formula & symmetry & system & experimental value & theory & remark & result \\
\hline
Cs$_4$KNiO$_4$ & Pbca & - & - & r²SCAN+U & the magnetic order is undecided & maximum on-site magnetic moment 1.85 Bohr magnetons; magnetisation μ$_{0M}$ 0.00 T; FM stabilisation energy against the most favourable competing order 0.0 meV per magnetic atom \\
ordered ScGa$_{0.5}$Al$_{2.5}$ & P4/mmm & element: Ga & - & r²SCAN, harmonic & - & lowest Γ-point optical phonon frequency (r2SCAN, negative if imaginary) 136 cm-1; max. phonon frequency at q = 0 (r2SCAN, without NAC) 346 cm-1; minimum r2SCAN phonon frequency at cell-doubling zone-boundary points (negative if imaginary) 82 cm-1; max. imag. phonon freq. (r2SCAN, listed as negative, 0 if none) 0 cm-1; phonon cutoff frequency from r2SCAN 355 cm-1; average phonon frequency ⟨ω⟩ calculated with r2SCAN 234 cm-1 \\
ZnTi6N4 & Cmcm & - & - & r²SCAN with the coupling to phonons & - & Sommerfeld constant γ from r2SCAN 18.26 mJ/(mol K²) \\
silver indium ditelluride & R3m & temperature: 300, bands: hse06 & - & derived from Boltzmann transport at a constant relaxation time (r²SCAN's bands fitted to HSE06's, with spin-orbit coupling), and from Boltzmann transport with scattering in proportion to the density of states (r²SCAN's bands fitted to HSE06's, with spin-orbit coupling) & - & zero-doping Seebeck coefficient α at room temperature on which the constant-τ and τ⁻¹ ∝ DOS models agree -6 uV/K \\
FePtSb6 & C2/m & (100) surface, no spin & - & DFT-r2SCAN & - & γ$_{surf}$ 0.9 J/m² \\
divanadium pentoxide & I4/mmm & - & V2O5 (Pmmn): electronic permittivity = 4 & DFT-r2SCAN & - & clamped-ion dielectric permittivity ε(∞) 8.39 \\
Si$_2$As$_2$Te$_5$ & P-3m1 & - & - & r²SCAN+D4 & - & magnetic moment per atom 0.0 μB per atom \\
ReB2-type WB2 & P63/mmc & - & - & r²SCAN, from the Fermi surface & - & mean plasma frequency 3.50 eV \\